Simulation summary

Formula  Space group  System  Method  Remark  Result
a-SiO2 with a surface OH coverage of 4.1 per nm²  -  reaction C6H15OSi* + H* → C6H16OSi at a full inhibitor layer of butyl(dimethylamino)dimethylsilane (bound by SiMe2(nBu)(NMe2) + H* → SiC6H15* + C2H7N; 2.1 per nm²), 1.45 nm² periodic slab model  transition-state theory on ωB97M-V//r2SCAN+rVV10  r2SCAN+rVV10 missed its lab check on layers' densities and losses; one patch of a glass that a learned potential made; the slab has a lower form; with estimated vibrations  −kB d ln k_des/d(1/T) of the gaseous product at 250 °C 0.96 eV; base-10 logarithm of the product desorption rate constant in s⁻¹ at 250 °C 8.6
amorphous InGaO_x (In/Ga = 1/1)  -  O atom (bonded to 4 In at 2.10 to 2.25 Å), no defects, quench #1  DFT (r2SCAN)  such values missed their lab check; a learned potential made the glass  ¹⁷O quadrupolar coupling constant C_Q -1.95 MHz; quadrupole asymmetry parameter η 0.74
amorphous Ga2O3  -  O atom (bonded to 3 Ga; 2.45 Å from the defect) at an O vacancy holding one H (charge -1; as H on metal; the missing O was bonded to 3 Ga; nearest metals Ga at 1.7 Å, Ga at 1.9 Å, Ga at 2.3 Å, Ga at 3.4 Å and Ga at 3.6 Å)  HSE06 on r2SCAN geometries  such values missed their lab check; a learned potential made the glass; metals trap two of the electrons, and in HSE06 such forms are almost never as stable as charge +1  ¹⁷O quadrupolar coupling constant C_Q 6.16 MHz
gaseous CH2FCN  -  name: fluoroacetonitrile  CCSD(T)//ωB97X-D3(BJ)  not checked against measurements  electron affinity (adiabatic, anion much stretched) -0.06 eV; anion vertical detachment energy (anion greatly stretched) 2.68 eV
underdense amorphous InGaZnO4 of density 5.53 g/cm³  -  O atom (of a hydroxyl; neighbours Ga at 1.86 Å (which has 4 O), Ga at 1.90 Å (4 O); H at 1.033 Å; 1.03 Å from the defect) at interstitial H (charge +1; as a hydroxyl; nearest metals Ga at 2.3 Å, Ga at 2.3 Å, Zn at 2.5 Å, In at 2.9 Å and In at 3.0 Å), broadening of 1 eV, energy axis shifted so the ZnO peak matches experiment  r2SCAN with half a core hole  not checked against measurements; a learned potential made the glass; includes a lasting rearrangement of the glass  absolute height of the 1st of 2 peaks in the oxygen K-edge absorption spectrum 1.06 Mb; oxygen K-edge photoabsorption cross section at peak 2 of 2 1.65 Mb
gaseous Mo(CO)(NO)  -  name: carbonyl(nitrosyl)molybdenum  r2SCAN-D4//ωB97X-D3(BJ)  not checked against measurements; the double hybrid and the other functionals disagree; a ground state's spin is unsure  vertical first electron affinity 1.20 eV; adiabatic electron affinity Eea 1.26 eV
BHI2 adsorbate on Mo(321)  -  -  rev-vdW-DF2  this method missed its lab check on binding energies; some starts fell apart, so it may be short-lived  adsorption Gibbs free energy ΔG_ads(T, p) at T = 200 °C and p = 10 Pa, harmonic approximation -0.10 eV; adsorption Gibbs free energy ΔG_ads(T, p) at T = 300 °C and p = 10 Pa, harmonic approximation 0.15 eV; adsorption Gibbs free energy ΔG_ads(T, p) at T = 400 °C and p = 10 Pa, harmonic approximation 0.41 eV
amorphous In2O3  -  In atom (bonded to 5 O at 2.10 to 2.20 Å), defect-free, quenched sample 4  r2SCAN with semicore states  such values missed their lab check, which had only other elements; a learned potential made the glass  indium-115 quadrupolar coupling C_Q -169 MHz
elementary step cyclo[CH(SiH2)CHCHCHCH]* → C5H5* + SiH2* on hexagonal MoSi2(10-11) (Si termination)  -  -  rev-vdW-DF2  not checked against measurements  reaction energy with each species adsorbed separately 0.37 eV
AlTi2N  #194  Ru at an interstitial site  RPBE on r2SCAN geometries  not checked against measurements  E_sol(Ru) vs. bulk Ru 1.54 eV
polar Pca2₁ phase of HfO2 with 12.5 cat.% In and 12.5 cat.% Nb  -  fully relaxed at zero stress, one Hf24In4Nb4O64 special quasirandom structure, uniform switching path that exchanges the polar and spacer layers  DFT-PBEsol  the same calculation in r2SCAN+rVV10 missed its lab check; real films switch at far lower fields  intrinsic Ec from the steepest slope of the path (forward) 12.6 MV/cm; theoretical intrinsic coercivity from the steepest slope of the polarization-reversal path, backward 12.9 MV/cm
rutile-structured TiO2 with 2 aluminum substituted for titanium and 1 missing oxygen atom per 16 formula units  -  Cm (No. 8), one SQS, σij = 0  DFT-PBEsol  not checked against measurements  wavenumber of the lowest-lying optic mode at the Brillouin-zone centre (47-atom cell, no LO–TO splitting) 63 cm⁻¹; maximum zone-center optical frequency ω_max for the 47-atom cell excluding LO-TO splitting 857 cm⁻¹
gaseous VH  -  name: vanadium monohydride  ωB97X-D3(BJ)  -  zero-point energy 0.100 eV; vibrational wavenumber in the harmonic approximation 1608 cm⁻¹
CCH2CH2CCCH2CHC adsorbed on Ir(111)  -  -  RPBE//rev-vdW-DF2  the same calculation in rev-vdW-DF2 missed its lab check  formation energy (reference species: CH4(g), H2(g)) 9.05 eV
ZrF4 (β polymorph), (100) surface  -  reaction Zr(hfac)* + F* + Hhfac(g) → Zr(hfac)2* + HF(g) at a top Zr atom (originally bonded to 6 F), in-plane supercell area: 1.54 nm2  rev-vdW-DF2//r2SCAN+rVV10  not checked against measurements; crowded by its periodic images  ligand uptake energy (negative = exothermic) 0.37 eV
N on O's site in amorphous In-Ga-Zn oxide (In:Ga:Zn = 1:1:4)  -  at an O site originally bonded to Zn at 1.97 Å, Zn at 1.97 Å, In at 2.08 Å, In at 2.48 Å  HSE06 (relaxed in HSE06)  a learned potential made the glass; not checked against measurements, and a related check on crystals missed; one site in one model  (+1/0) CTL below the CBM 0.55 eV; (0/-1) CTL below the CBM 0.88 eV; (+1/-1) CTL above the VBM 1.71 eV; (+1/0) CTL above the VBM 1.88 eV; (0/-1) CTL above the VBM 1.54 eV